Calculated properties

At the r²SCAN+rVV10 level, a cubic calcium(111)/zircon-type hafnium silicate (100) stack (remark: this method failed a lab check: work of separation) shows a work of separation of 1.37 J/m².